DFT-r2SCAN run on pentatungsten trisilicide (space group I4/mcm, no. 140), W vacancy next to N at an interstitial site (V_W–N_i), vacancy on the 16k W site, in a hole beside the vacant site finished: Ω_rel (supercell size: 192 sites) = 1.3 Å³, minimum interatomic distance between the defect atom and Si = 1.78 Å, separation between the N defect and the vacancy center = 2.06 Å, Bader net charge of the nitrogen atom forming the defect = -2.13 e